Calculated properties

Within ωB97M(2)//PBE0-D3(BJ), the gas-phase reaction SiH3(NiPr2) + NH3 → SiH3(NH2) + HNiPr2 (remark: not checked against measurements; the barrier from the reactants' complex may be much higher) is found to have a one-step activation enthalpy at 298 K relative to the separated reactants of 120.0 kJ mol⁻¹. Within r2SCAN+rVV10//rev-vdW-DF2, hydrogen transfer from adsorbed CH3 to the Si-terminated HfSi(210) surface (b < c < a setting) to form adsorbed CH2 (remark: not checked against measurements) is found to have a ΔE of reaction with adsorbates at infinite separation of -0.17 eV. Within LAK on r2SCAN geometries, a Zn atom (bonded to 6 O at 2.05 to 2.42 Å) in amorphous 3:1:2 indium-gallium-zinc oxide (defect-free quenched configuration #6) (remark: such values missed their lab check; a learned potential made the glass) is found to have a ⁶⁷Zn quadrupolar coupling constant C_Q of 13.0 MHz. the pre-reaction complex of the gas-phase ligand exchange RhCl(PF3)2 + SiH3N(CH3)2 → Rh(N(CH3)2)(PF3)2 + SiH3Cl (spin multiplicity 1) was studied in ωB97X-D3(BJ), where its ΔS(298 K, 1 bar) relative to separated reactants equals -204.9 J/(mol K) and its q_Hirshfeld (first reactant fragment) equals -0.14 e.